{"formula": "Cu at the Σ3 (111)[1-10] symmetric tilt grain boundary in bcc Ta", "case": "one solute atom per 0.76 nm²", "xc": "DFT-PBEsol", "remark": "the same calculation in r2SCAN missed its lab check", "energy change on moving the solute from a substitutional site in bulk Ta to the most stable segregation site [eV]": -1.26}